Calculated properties

formula  system  functional  remark  leaving-group distance d(In–O_lg) at the attacked In [Å]  interatomic distance from the attacked In center to the N of the reacting molecule [Å]  separation between the incoming molecule's N and the transferred H [Å]  distance between the leaving-group oxygen and the transferring hydrogen [Å]
amorphous-phase InGaZnO4  reaction In-O + NH3 → In-NH2 + H-O of one molecule with one In-O bond, at one 2.19 Å bond picked as typical, with the attacked In bonded to 6 O, and the leaving O to 4 In at angles of 108°, 112° and 139° to the bond, in the product  r2SCAN+rVV10  a learned potential made the glass; other bonds change too; the attacked bond doesn't fully break  2.51  2.12  3.26  0.97